With HSE06, we obtain for AuSn4InSb4 [P2] (under 6 GPa pressure) a computed bandgap of 0.0 eV.
Calculations on YZrTiNi9 [R3m] (under biaxial strain of -2% in the (0001) plane) with HSE06 yield a computed bandgap of 0.0 eV.